Computed values

LaNb2Al4 (space group I4/mmm, tetragonal), Ta_Nb center, 1 in 8
functional: r²SCAN+SOC
density of states within about 0.4 eV of the Fermi level: 0.671 states/eV per atom